## SrRh5As2 (space group Immm)
DFT-r2SCAN results
magnetization M: 0.00 μ_B/atom

## SrZnSn5 (space group P1)
DFT-r2SCAN results
crystal density: 5.51 g/cc
energy above the convex hull of competing phases: 45 meV per atom
E_coh per atom: 3.02 eV atom⁻¹

## K2NaMnH6 (space group Fm-3m)
DFT-r2SCAN results
calculated band gap: 0.46 eV

## Cd4Zn7CoMo12O48 (space group P1)
r2SCAN+U results
modulus of rigidity (G): 24 GPa
Young's modulus of elasticity: 64 GPa

## VPdAu (space group C2/c)
DFT-r2SCAN results
enthalpy of formation: -0.26 eV atom⁻¹

## Mg3SnP2Se2 (space group Pmc21)
DFT-r2SCAN results
atomic volume: 25.6 Å³/atom

## Cu2ZnAs2S3 (space group Amm2)
DFT-r2SCAN results
modulus of rigidity (G): 30 GPa
Young's modulus of elasticity: 78 GPa

## CdIn2SnAs4 (space group I-42m), (211) surface
r2SCAN+rVV10 results
E_surf: 0.76 J/m²

## PdH2S4O14 (space group P21/c)
r2SCAN+rVV10, by a search for non-collinear orders results
total magnetization from a noncollinear calculation: 2.00 μB per formula unit

## MgMo2Se7 (space group P-3m1)
r2SCAN+rVV10 results
remark: the magnetic order is undecided
magnetization M: 0.04 μ_B/atom

## Cu3WSe5 (space group P-1)
r2SCAN+rVV10 results
enthalpy of formation: -0.32 eV atom⁻¹

## HfTiS6 (space group P-1)
r2SCAN+rVV10 results
magnetization M: 0.00 μ_B/atom